DFT results

Compound; Functional; Remark; Minimum adsorbate–surface Ru–Si distance [Å]; Shortest Ru(adsorbate)–Ru(surface) bond length [Å]; Minimum adsorbate–surface C–Ru distance [Å]; Minimum adsorbate–surface Cl–Ru distance [Å]; Longest intra-adsorbate Ru-C bond length [Å]; Longest intra-adsorbate C-O bond length [Å]
RuCl(CO)3/RuSi(110) (CsCl-type, Ru/Si-terminated); rev-vdW-DF2; some starts fell apart, so it may be short-lived; 2.28; 2.82; 1.93; 2.59; 2.29; 1.18